tetragonal Ti₂NbBi [P4₂/mmc] by r2SCAN+rVV10, from the optical spectrum => ωp,intra 3.05 eV
Ca4Se3 [Pm-3m] by r2SCAN+rVV10 => mass density 3.26 g/cm3, formation energy with respect to competing phases 82 meV atom⁻¹, atomization energy per atom 4.34 eV/atom
orthorhombic Cu₂NiTeO₆ [Ibca], temperature: 300 by Boltzmann equation in r2SCAN+U (remark: without scattering by spins) => average lattice thermal conductivity at 300 K (r2SCAN+U) 1.50 W/mK, lowest directional κL at 300 K (r2SCAN+U, phonon BTE) 1.51 W/mK, κ_lat anisotropy ratio (max/min) at 300 K from BTE calculations using r2SCAN with a Hubbard U correction 1.02
hexagonal Ca₂CuBe₂P₃ [P6₃/mmc] by r2SCANh => net spin moment 0.00 μB/atom